Simulation summary

Within r2SCAN+rVV10, C₂₂H₂₈MnN₆O₁₀S₂ [P1̄, no. 2] is found to have a Curie–Weiss temperature of -0.38 K.
Within r2SCAN+U, SrCoCmO4 [I4mm] is found to have a formation energy from the elements of -2.64 eV per atom.
Within hybrid DFT (HSE06), the sodium radium iridium oxide NaRa₂IrO₆ [Fm3̄m, no. 225] is found to have a computed E_gap of 0.00 eV.
Within r2SCAN+rVV10 shifted to the HSE06 gap, Ca2SCl2 [R-3m] is found to have an ordinary-ray index of refraction at a wavelength of 589 nm of 1.89 and a n (E ∥ c, λ = 589 nm) of 1.85.
intermetallic Ta₄NiGa [P4/mcc, no. 124] was studied in DFT (r2SCAN), where its mean Bader charge on tantalum atoms equals 0.63 e, its mean Bader charge on nickel atoms equals -1.39 e and its mean Bader charge on gallium atoms equals -1.11 e.
Within r2SCAN+rVV10, the thallium copper gold selenide Tl₂CuAuSe₄ [I4̄, no. 82] is found to have a mean Bader charge on thallium atoms of 0.71 e, a mean Bader charge on copper atoms of 0.44 e, a mean Bader charge on gold atoms of 0.02 e and a mean Bader charge on selenium atoms of -0.47 e.
CsPuP₂S₇ [P2₁/c, no. 14] was studied in r2SCAN+rVV10, where its stiffness coefficient c11 equals 30.5 GPa, its stiffness coefficient c12 equals 16.9 GPa, its stiffness coefficient c13 equals 12.5 GPa, its stiffness coefficient c22 equals 40.3 GPa, its stiffness coefficient c23 equals 16.0 GPa and its stiffness coefficient c33 equals 58.9 GPa.
intermetallic Mo₂Co₅Ir [Amm2, no. 38] was studied in DFT (r2SCAN), where its shear modulus equals 127 GPa, its modulus of elasticity equals 324 GPa, its transverse contraction ratio equals 0.27, its density equals 11.6 g/cm^3, its bulk modulus under hydrostatic loading equals 237 GPa and its elastic anisotropy (universal index) equals 0.14.
Within DFT (r2SCAN), intermetallic LaAgGa₃ [I4̄m2, no. 119] (remark: metallic, and in good metals electrons carry most of the heat) is found to have a K/G of 1.80, a compressional wave velocity of 4.38 km/s, a v_t of 2.47 km/s, a Debye-averaged speed of sound of 2.75 km/s, a Debye temperature T_D of 300 K and a theoretical minimum κ_L of 0.69 W m⁻¹ K⁻¹.
Within r2SCAN+rVV10, C3H5N3S [P21/c] is found to have a K/G of 2.35, a compressional wave velocity of 3.48 km/s, a v_t of 1.81 km/s, a Debye-averaged speed of sound of 2.03 km/s, a Debye temperature T_D of 273 K and a theoretical minimum κ_L of 0.81 W m⁻¹ K⁻¹.
Within DFT (r2SCAN), the yttrium scandium ruthenium oxide YScRuO₆ [P3̄1c, no. 163] is found to have a logarithmic volume derivative of the magnetic moment of 0.06 and a bulk modulus under hydrostatic loading of 146 GPa.
Within DFT (r2SCAN), Mg4Rh3Pt [I4/mmm] is found to have a shear modulus of 67.3 GPa, a modulus of elasticity of 172 GPa, a transverse contraction ratio of 0.28, a density of 8.39 g/cm^3, a bulk modulus under hydrostatic loading of 131 GPa and an elastic anisotropy (universal index) of 0.32.
Within DFT (r2SCAN), the lanthanum indium fluoride LaInF₆ [Fm3̄m, no. 225] is found to have an occupation n_5p per In atom of 0.5, a DOS-weighted average of E − E_VBM over occupied In 5p states of -2.00 eV, an occupation n_2p per F atom of 5.6 and a DOS-weighted average of E − E_VBM over occupied F 2p states of -0.86 eV.
Within DFT (r2SCAN), intermetallic MgIn₂GaSn₂ [Ibam, no. 72] is found to have an average Bader volume per Mg atom of 7.4 Å³, an average Bader volume per In atom of 28.4 Å³, an average Bader volume per Ga atom of 20.6 Å³ and an average Bader volume per Sn atom of 33.6 Å³.
Within DFT (r2SCAN), the magnesium hafnium nitride MgHfN₂ [I4₁/amd, no. 141] is found to have an average Bader volume per Mg atom of 4.8 Å³, an average Bader volume per Hf atom of 10.2 Å³ and an average Bader volume per N atom of 14.8 Å³.
C₁₀H₈Br₂N₂Pd [C2/c, no. 15] was studied in hybrid DFT (HSE06), where its computed lowest direct bandgap equals 3.07 eV and its computed energy gap including spin-orbit interaction equals 3.03 eV.
V6FeIn [Pm-3] was studied in DFT (r2SCAN), where its V/N equals 13.9 Å³/atom.
the ytterbium hafnium phosphide YbHfP₂ [R3̄m, no. 166] was studied in DFT (r2SCAN), where its hafnium electric field gradient (V_zz) equals -4.33 ×10²¹ V/m², its asymmetry parameter of the electric field gradient at Hf equals 0.00, its Hf quadrupolar coupling constant C_Q (absolute value) equals 353 MHz, its highest ν_NQR(Hf) equals 75.6 MHz, its phosphorus electric field gradient (V_zz) equals -0.31 ×10²¹ V/m² and its asymmetry parameter of the electric field gradient at P equals 0.00.
Within hybrid DFT (HSE06), the potassium lanthanum cerium sulfide K₃La₃CeS₈ [R3̄m, no. 166] is found to have a computed E_gap of 2.69 eV.
intermetallic MgNi₃Ga₂ [P6/mmm, no. 191] was studied in DFT (r2SCAN), where its formation energy from the elements equals -0.32 eV per atom.
BiSbO₄ [P2₁/c, no. 14] was studied in DFT (r2SCAN), where its electron density-of-states effective mass equals 0.39 m_0, its effective DOS N_c (T = 300 K) equals 6.2e+18 per cm³, its ΔE to next CB equals 1.06 eV, its hole effective mass equals 1.2 m_0, its hole density-of-states effective mass equals 1.9 m_0 and its N_v at 300 K equals 6.7e+19 per cm³.
HfZrIr2As2 [Pm] was studied in DFT (r2SCAN), where its mean Bader charge on hafnium atoms equals 1.80 e, its mean Bader charge on zirconium atoms equals 1.74 e, its mean Bader charge on iridium atoms equals -1.34 e and its mean Bader charge on arsenic atoms equals -0.43 e.
Within DFT (r2SCAN), intermetallic ZrTi₂Pd [P4/mmm, no. 123] is found to have a Ti quadrupolar coupling constant C_Q (absolute value) of 9.83 MHz, a highest ν_NQR(Ti) of 2.11 MHz, a palladium electric field gradient (V_zz) of -6.02 ×10²¹ V/m², an asymmetry parameter of the electric field gradient at Pd of 0.00, a Pd quadrupolar coupling constant C_Q (absolute value) of 96.0 MHz and a highest ν_NQR(Pd) of 28.8 MHz.
the cobalt tin oxide CoSn₂O₅ [Cmcm, no. 63] was studied in r2SCAN+U, where its ΔE to next VB (same spin) equals 0.00 eV.
CaAl4 [I4/mmm] was studied in DFT (r2SCAN), where its computed E_gap equals 0.00 eV.
Within r2SCAN+rVV10, NH₄NaSO₄·2H₂O [P2₁2₁2₁, no. 19] is found to have a formation energy from the elements of -1.20 eV per atom.
Within r2SCAN+U, the strontium calcium cobalt fluoride SrCaCoF₇ [Pnma, no. 62] is found to have an average Bader volume per Sr atom of 16.8 Å³, an average Bader volume per Ca atom of 11.7 Å³, an average Bader volume per Co atom of 7.2 Å³ and an average Bader volume per F atom of 15.2 Å³.
Within DFT (r2SCAN), the palladium gallium antimonide PdGaSb [P4₂/mmc, no. 131] is found to have a formation energy from the elements of -0.32 eV per atom.
Within DFT (r2SCAN), V2MnAl [Immm] is found to have a stiffness coefficient c11 of 146 GPa, a stiffness coefficient c12 of 57.6 GPa, a stiffness coefficient c13 of 71.3 GPa, a stiffness coefficient c22 of 241 GPa, a stiffness coefficient c23 of 21.8 GPa and a stiffness coefficient c33 of 204 GPa.
Within DFT (r2SCAN), intermetallic LuNi₄Au [F4̄3m, no. 216] is found to have a saturation magnetic polarisation J_s of 0.19 T and a spin polarization at the Fermi level of -66 %.
Within DFT (r2SCAN), the platinum palladium germanide Pt₂PdGe [Fmmm, no. 69] is found to have a reflectance (λ = 450 nm) of 58 %, a reflectance (λ = 550 nm) of 60 %, a reflectance (λ = 633 nm) of 62 % and a reflectance (λ = 650 nm) of 62 %.
KZn₄(BO₃)₃ [P2/c, no. 13] was studied in DFT (r2SCAN), where its electron effective mass m* equals 0.49 m_0.